DFT results

| Compound | Symmetry | System | Functional | Result |
|---|---|---|---|---|
| hexagonal Cu4Zn | P-6m2 | +5.4% shear deformation between [0001] and [11-20] | DFT-PBE | mean NN distance 2.530 Å; distance from zinc to the closest atom in its first coordination shell 2.569 Å; longest Zn–neighbour distance in the first coordination sphere 2.699 Å |
| rhombohedral CaSnF6 | R-3 | in the CdSnF6 lattice | DFT-PBE | mean NN distance 2.032 Å; average distance from the Ca site to its 6 nearest neighbors 2.267 Å |
| monoclinic LaAu3SiAl | P2/m | in the LaAu3GaAl lattice | DFT-PBE | mean NN distance 2.801 Å; average distance from the Si site to its 8 nearest neighbors 2.774 Å |
| MgSnO2 | R3m | on the lattice of MgZnO2 | DFT-PBE | mean NN distance 1.976 Å; average distance from the Sn site to its 4 nearest neighbors 2.180 Å |
| YLuCl6 | - | sheet, +3% biaxial strain in its plane | DFT-PBEsol | mean NN distance 2.598 Å; out-of-plane distance between the outermost atoms 2.933 Å; distance from chlorine to the closest atom in its first coordination shell 2.591 Å; longest Cl–neighbour distance in the first coordination sphere 2.644 Å |
| orthorhombic TaWN2 | Imm2 | +2.25% shear deformation between [100] and [001] | DFT-PBE | mean NN distance 2.204 Å; distance from tungsten to the closest atom in its first coordination shell 2.204 Å; longest W–neighbour distance in the first coordination sphere 2.242 Å |
| In8Se5S3 | P3m1 | +0.75% shear strain between [1-100] and [11-20] | PBE+D3(BJ) | mean NN distance 2.607 Å; distance from selenium to the closest atom in its first coordination shell 2.640 Å; longest Se–neighbour distance in the first coordination sphere 2.645 Å |
| orthorhombic FeSn2 (iron distannide) | Fmmm | uniaxial [001] strain of +2%, laterally clamped | DFT-PBEsol | mean NN distance 2.720 Å; distance from iron to the closest atom in its first coordination shell 2.625 Å; longest Fe–neighbour distance in the first coordination sphere 2.784 Å |